Simulation summary

Compound; Space group; Functional; Result
Li3Ni2OsO6; C2/m; r2SCAN+U; "average Li Bader charge 0.91 e; average Ni Bader charge 1.29 e; average Os Bader charge 2.28 e; average O Bader charge -1.26 e"
La₂InSi₂ (lanthanum indium silicide); Pbam; DFT-r2SCAN; "ε_2^inter(0.5 eV) 39; ε_2^inter(0.75 eV) 31; ε_2^inter(1 eV) 34; ε_2^inter(1.25 eV) 32; ε_2^inter(1.5 eV) 27; ε_2^inter(2 eV) 25"
Sr₂PtGa₃ intermetallic; Pmm2; DFT-r2SCAN; "real dielectric function ε_1(633 nm) -6.1; ε_2 at 633 nm 12"
Nb₄SnC₂Se; P-6m2; DFT-r2SCAN; "number of 2p electrons per carbon atom in filled states 3.2; normalized first moment of the occupied C 2p projected density of states about E_F -4.82 eV; number of 4p electrons per selenium atom in filled states 4.4; normalized first moment of the occupied Se 4p projected density of states about E_F -5.32 eV"